DFT results

compound, space group, system, functional, remark, result, experimental value
monoclinic HfO2, -, barium incorporated on the hafnium sublattice next to silicon incorporated on the hafnium sublattice (BaHf–SiHf), HSE06, the host may rearrange around Ba_Hf–Si_Hf(0), (0/2-) defect level above the top of the valence band 1.90 eV; (0/2-) defect level below the bottom of the conduction band 3.78 eV, -
Zr2Cr4Si5, Ibam, "(0 1 0) face, Si termination above Cr", r2SCAN, -, workfunction 4.97 eV, -
PuRh2Si2, I4/mmm, "(1 0 3) face, Rh termination above Si", r2SCAN, -, outward shift δz of outer Rh atoms with respect to mid-slab -0.25 angstrom, -
CoxZn1−xTiO3 (x = 0.75), R-3, statistically disordered mixed crystal, r2SCAN+U, -, E_form -2.55 eV per atom, -
ordered CdSe0.5S0.5, P-4m2, selenium-on-cadmium antisite defect (SeCd), r2SCAN+rVV10 with HSE06 band edges, further charges may be stable, (2+/+) defect level above the top of the valence band 0.17 eV; (2+/+) defect level below the bottom of the conduction band 1.59 eV; (+/0) defect level above the top of the valence band 0.51 eV; (+/0) defect level below the bottom of the conduction band 1.25 eV, -
brookite TiO2, Pbca, "(010) surface, ending in O over Ti, from the bulk band edges", r2SCAN, -, IP 8.13 eV, "TiO2 (anatase, I41/amd): ionisation energy = 7.3 eV (valence band maximum relative to vacuum)"
ordered Sr0.25Ca0.75O, Pm-3m, "fluorine incorporated on the oxygen sublattice (FO), 3d (0.5, 0, 0), growth limit minimizing the defect's ΔHf", r2SCAN with HSE06 band edges, -, "formation energy (charge +1, Fermi level at VBM) -3.36 eV; formation energy (charge 0, Fermi level at VBM) 1.64 eV", -
ordered Mg0.5Cd0.5Te, R3m, "vacancy on the cadmium sublattice (VCd), at the chemical potential limit most favorable to the defect", r2SCAN+rVV10 with HSE06 band edges, further charges may be stable, "formation energy (charge +2, Fermi level at VBM) 1.66 eV; formation energy (charge 0, Fermi level at VBM) 2.27 eV; formation energy (charge -1, Fermi level at VBM) 2.45 eV; formation energy (charge -2, Fermi level at VBM) 3.60 eV", -
Ba2LaRuO6, C2/m, "(11-1) surface, ending in O over LaRuO2, from the bulk band edges", r2SCAN, -, IP 4.27 eV, -
Li2CN2, I4/mmm, sulfur incorporated on the nitrogen sublattice (SN), r2SCAN with HSE06 band edges, -, no. of unpaired e⁻ (charge +1) 0.00; no. of unpaired e⁻ (charge 0) 1; no. of unpaired e⁻ (charge -1) 0.00, -
C12H24INaO6, R-3, "(11-20) face, half a layer of H6C2 termination above C", r2SCAN+rVV10, -, surface LUMO depth below the bulk conduction band minimum 2.14 eV; directionally averaged tensile surface stress 0.1 N/m, -
V2FePt3, Cmmm, "(0 1 0) face, VPt termination above FePt", r2SCAN, -, outward shift δz of outer V atoms with respect to mid-slab 0.03 angstrom; outward shift δz of outer Pt atoms with respect to mid-slab -0.05 angstrom, -
Sb2TeSe2, R3m, "vacancy on the antimony sublattice (VSb), 3a site (0, 0, 0.21), most favorable growth conditions for the defect", r2SCAN+rVV10 with HSE06 band edges, -, midgap formation energy -0.13 eV, -
BaSiF6, R-3m, vacancy on the fluorine sublattice (VF), r2SCAN with HSE06 band edges, -, emission FWHM at 300 K for hole capture in charge state 0 1.06 eV, -
Tl8NpS6, R-3, -, HSE06, -, theoretical band gap of the monolayer 1.96 eV, -
LiBa2ReN4, P2_1/m, barium-on-lithium antisite defect (BaLi), HSE06, -, (+/0) defect level above the top of the valence band 2.77 eV; (+/0) defect level below the bottom of the conduction band 0.05 eV, -
ordered Hf0.5Zr0.5O2, Pc, "tungsten incorporated on the hafnium sublattice next to yttrium incorporated on the zirconium sublattice (WHf–YZr), chemically ordered alloy", PBE0, some electrons of W_Hf–Y_Zr(-4) may be the host's own; some electrons of W_Hf–Y_Zr(-5) may be the host's own, (4-/5-) defect level above the top of the valence band 5.80 eV, -
TlTi5Se8, C2/m, "(1 0 0) face, Se termination above Ti", r2SCAN, -, directionally averaged tensile surface stress 0.7 N/m, -
Cs2UO2(P2O7), Pmmn, interstitial Cs, r2SCAN with HSE06 band edges, further charges may be stable, "zero-phonon line (ZPL) for hole capture at q = 0 3.01 eV; structural relaxation energy after a defect of charge 0 captures a hole 0.87 eV; ⟨ħω⟩ (h⁺ capture, initial q = 0) 86 meV; classical NMP hole-capture barrier (initial charge state 0) 1.32 eV; PL peak position for radiative hole capture by the 0 charge state 2.15 eV; emission FWHM at 300 K for hole capture in charge state 0 0.67 eV", -
ZnF2, Pbcn, "(010) surface, ending in 2 F over Zn", r2SCAN, -, outward shift δz of outer F atoms with respect to mid-slab -0.01 angstrom, -
K3ZnH5, I4/mcm, "(1 0 1) face, half a layer of H termination above H and K", r2SCAN, -, energy of occupied surface states above the valence band maximum 0.83 eV; surface LUMO depth below the bulk conduction band minimum 0.48 eV; directionally averaged tensile surface stress 0.0 N/m, -
C14H14Cl2CuN2, P-1, -, r2SCAN+rVV10, -, "theoretical smallest direct band-gap energy Eg,dir 1.26 eV", -
wolframite-type InVO4, -, "fluorine incorporated on the oxygen sublattice (F_O), 4g (0.29, 0.4, 0.04)", r2SCAN with HSE06 band edges, further charges may be stable, "zero-phonon line (ZPL) for hole capture at q = 0 2.56 eV; structural relaxation energy after a defect of charge 0 captures a hole 0.64 eV; ⟨ħω⟩ (h⁺ capture, initial q = 0) 77 meV; lower bound on the Huang–Rhys factor S for hole capture in charge state 0 8.3; classical NMP hole-capture barrier (initial charge state 0) 1.44 eV; PL peak position for radiative hole capture by the 0 charge state 1.92 eV", -
beta-SrCN2, -, "neodymium incorporated on the strontium sublattice (NdSr), at the chemical potential limit most favorable to the defect", r2SCAN with HSE06 band edges, further charges may be stable, midgap formation energy -0.18 eV, -
rutile-type RuO2, -, dilute fluorine incorporated on the oxygen sublattice (FO), r2SCAN, with a chemical potential of -1.79 eV for the replaced atom, solution energy relative to the elemental solute -2.57 eV, -
Bi2OS2, Cmc21, "(100) surface, ending in Bi2OS2 over Bi2OS2, from the bulk band edges", r2SCAN, -, IP 4.99 eV, -
SnF4, I4_1/amd, "(1 0 1) face, F termination above F and 2 F", r2SCAN, -, outward shift δz of outer F atoms with respect to mid-slab 0.34 angstrom, -
Y7Rh3, P63mc, "Y migration by the vacancy mechanism, path: the easiest that leads in all three directions", r2SCAN on a learned potential's paths, -, energy barrier for 3D migration 0.57 eV, -
Y5ScIn6, Immm, "(0 1 1) face, half a layer of Y termination above In, Y and In", r2SCAN, -, surface energy per unit area 1.05 J/m2, -
Ba3WO6, R-3, "(01-12) face, Ba termination above BaO2, from the bulk band edges", r2SCAN, -, IP 3.99 eV, -
ZnIn4Ga, I422, "(110) surface, ending in half a plane of In over In", r2SCAN, -, workfunction 4.05 eV, -
orthorhombic perovskite BaTiO3, -, interstitial hydrogen atom (H_i), HSE06, "further charges may be stable; By its imaginary polar vibration the perfect crystal would distort at 0 K, and these numbers are for the undistorted form", (+/0) defect level above the top of the valence band 3.33 eV; (+/0) defect level below the bottom of the conduction band 0.59 eV, -